Simulation summary

amorphous multicomponent oxide with In, Ga and Zn cations in a mole ratio of 2:1:1, O atom (bonded to 2 In and 2 Zn at 1.94 to 2.12 Å), defect-free, quenched sample 4; LAK on r2SCAN geometries (remark: such values missed their lab check; a learned potential made the glass); ¹⁷O C_Q: -2.38 MHz